DFT results

Crystal & Case & Functional & Remark & Dopant or impurity segregation energy, bulk Cu substitutional site as zero (negative if trapped) [eV] \\
\hline
sulfur at the Σ9 (114)[11̄0] symmetric tilt grain boundary in fcc copper & solute on the Cu site 3.0 Å away from the interface plane, boundary area of 1.08 nm² per solute atom & r²SCAN & this method missed its lab check & -0.21 \\